Simulation summary

compound, case, functional, remark, thermochemical threshold energy at 0 K [eV]
the gas-phase dissociative ionization e⁻ + PHF2 → PHF⁺ + F + 2 e⁻, -, r²SCAN-D4//ωB97X-D3(BJ), not checked against measurements, 14.70
gas-phase ion-pair formation e⁻ + Rh(Me-amd)(cod) → Rh(Me-amd)⁻ + cod⁺ + e⁻, "Me-amd: N,N'-dimethylacetamidinato, cod: 1,5-cyclooctadiene", r²SCAN-D4//ωB97X-D3(BJ), not checked against measurements; a ground state's spin is unsure, 11.88
reaction SiFBr(g) + e⁻ → SiBr(g) + F⁻(g), -, r²SCAN-D4//ωB97X-D3(BJ), not checked against measurements, 2.88
the gas-phase dissociative electron attachment e⁻ + PH2(OEt) → PH(OEt) + H⁻, -, ωB97M-V//ωB97X-D3(BJ), not checked against measurements, 2.55